NiAs-type CrTe (P63/mmc), (11-20) surface, 6.2 Å film by DFT (PBEsol) → electronic DOS in a window of about ±0.4 eV centered on the Fermi energy 0.455 states/eV per atom, spin polarisation near the Fermi level 72.36 %, largest local magnetic moment (spin contribution) 4.261 Bohr magnetons